First-principles data

monoclinic silver carbonate was studied in DFT-PBEsol, where its mean distance from Ag to its 3 nearest neighbours equals 2.263 Å.